compound; space group; system; theory; remark; surface energy [J/m2]
Pd3AuSn(001) slab; C2/c; 9.2 Å film; OFR2; doubtful: it includes the strain energy of another functional's geometry; 1.17
TiRhP(10-10) slab; P-62m; 10.8 Å film; r2SCAN; doubtful: it includes the strain energy of another functional's geometry; 2.36
Sc5Ru4Ga(101) slab; P4/mmm; 9.4 Å film; HISS; doubtful: it includes the strain energy of another functional's geometry; 2.22
CaScAuTe3(010) slab; P2_1/m; 10.3 Å film; HSE06; doubtful: it includes the strain energy of another functional's geometry; 0.55
YIr2B2(010) slab; Fddd; 9.2 Å film; r2SCAN; -; 1.99
Pt4Ag(100) slab; I4/m; 9.4 Å film; HSE06; doubtful: it includes the strain energy of another functional's geometry; 1.92
lithium aluminum selenide(110) slab; I-42d; 8.3 Å film; LAK; doubtful: it includes the strain energy of another functional's geometry; 0.58
Pd5Au2Te(100) slab; I4/mmm; 8.1 Å film; PET-OMAD-S (machine-learned potential); -; 1.31
Ca4Pt3(0001) slab; R-3m; 7.9 Å film; MS-B86bl; -; 0.49
YIrGe(010) slab; Pnma; 8.5 Å film; PBEsol; -; 1.69
K2BF6(010) slab; Cm; 7.8 Å film; HSE06; doubtful: it includes the strain energy of another functional's geometry; 0.13
V2RhC; R3m; (11-20) surface, 4.3 Å film; PBEsol; -; 3.15